Si, Cu_Si defect, q = -1
functional: r2SCAN meta-GGA
remark: such values missed their lab check; the ground state's spin is unsure; one k-point can split like atoms by about 0.3 eV; the frozen core may make Si's shifts 10 to 20% too large
initial-state Si 2p core-level binding-energy shift relative to the perfect crystal, averaged over 3 atoms 3.9 Å from the defect center: -0.45 eV
defect-induced change in the 2p binding energy of one silicon atom 4.0 Å from the center of the defect (initial-state model, relative to the perfect crystal): -0.40 eV